Q: What does r2SCAN+rVV10 give for the reaction C5H9O2* + H2 → tBuCOOH + H* at a full inhibitor layer of pivalic acid (bound by tBuCOOH + OH* → C5H9O2* + H2O; 0.7 per nm²) on methylated amorphous SiO2 (a model of SiOCH), with 2.8 Si-CH3 and 1.4 OH per nm² (1.45 nm² cell) (remark: one patch of a glass that a learned potential made; the slab may have a lower form)?
A: The Bader charge on the reacting Si atom in the transition state is 3.30 e.

Task: estimate the r2SCAN+rVV10 result for the reaction BuNH2 → C4H11N* (in which the surface's N-Si bond parts; BuNH2 = butylamine) on NH2/NH-terminated amorphous Si3N4 (4.3 NH2/nm², 4.3 NH/nm²) (A = 1.16 nm² per cell) (remark: one patch of a glass that a learned potential made; the slab has a lower form).
Answer: Bader charge on the reacting Si atom in the transition state 3.12 e